First-principles data

TiMo [Cmmm]; DFT-LDA; density of states N(E) averaged over approximately EF ± 0.2 eV 1.206 states/eV per atom; average electron speed at the Fermi level 4.465 10⁵ m/s
MAX-phase Mo₂GaC; DFT (r2SCAN); density of states N(E) averaged over approximately EF ± 0.2 eV 0.537 states/eV per atom
MnP-type ZrTe [Pnma]; DFT (PBEsol); density of states N(E) averaged over approximately EF ± 0.2 eV 0.411 states/eV per atom
monoclinic NbWAs₂P₂ [Cm, No. 8], +1.5% uniaxial strain along [001]; DFT (r2SCAN); density of states N(E) averaged over approximately EF ± 0.2 eV 0.444 states/eV per atom; energy difference ΔE with respect to the unstrained lattice 2.253 meV/atom; uniaxial tensile stress (negative in compression) 2.994 GPa